DFT results

When the reaction Hf* + F* + CF3COOH(g) → Hf(CF3COO)* + HF(g) at a top Hf atom (originally bonded to already come out onto the surface, 6.3 Å from its site, and has 6 F) on fluorinated (-111) facet of m-HfO2 carrying 18.3 F per square nanometre (rebuilt surface structure, A_cell = 1.31 nm²) is calculated with r²SCAN+rVV10 (remark: not checked against measurements; the surface has many rebuilt forms, and lower ones may exist; the surface is metastable, as it has a lower form), the reaction energy of the ligand's uptake is -0.09 eV.